Calculated properties

PBEsol predicts that the (112) surface of Zr5N2 [C2/c] has a surface energy of 1.97 J/m². HSE06 predicts that NdAlO3 (neodymium aluminum oxide) [R-3c] (remark: 4f levels left out) has a theoretical band gap of 5.75 eV.